Within HSE06, a Si atom (bonded to 4 O at 1.60 to 1.62 Å; 6.1 Å into the amorphous SiO2 from the interface) in a stack of SiO<sub>2</sub>-covered Si(001) (model #4) (remark: one small model of the interface) is found to have an IAO atomic charge of silicon in the electronic ground state of 1.86 e.